Simulation summary

KAgTe (potassium silver telluride) [P6₃/mmc, No. 194] / r2SCAN / total magnetic moment per atom: 0.00 μB/atom
CoTaTe (cobalt tantalum telluride) [R3̄m, No. 166] / r2SCAN+rVV10 / total magnetic moment per atom: 0.00 μB/atom
intermetallic BaSn [Cmcm, No. 63] / r2SCAN / total magnetic moment per atom: 0.00 μB/atom
Ni₃Mn₄O₈ (nickel manganese oxide) [R3̄m, No. 166] / r2SCAN+U / total magnetic moment per atom: 0.40 μB/atom
Na₄B₂O₅ [Cmcm, No. 63] / r2SCAN / total magnetic moment per atom: 0.00 μB/atom
TlCu₂GaSe₄ (thallium copper gallium selenide) [I4̄, No. 82] / r2SCAN / total magnetic moment per atom: 0.00 μB/atom
HgAs2O6 [P-31m] / r2SCAN+rVV10 / total magnetic moment per atom: 0.00 μB/atom
BaThO₃ (barium thorate) [I4/mcm, No. 140] / r2SCAN / total magnetic moment per atom: 0.00 μB/atom